VCo4Ga3 (space group Cmcm)
functional: PET-OMat-S (machine-learned potential)
transverse sound velocity v_t of the polycrystalline aggregate: 2.754 km s⁻¹
Debye temperature Θ_D from the average sound velocity: 401.6 K

Mg3CdS2Te2 (space group R3m, rhombohedral)
functional: vdW-DF-cx
volume per atom: 28.4 Å3/atom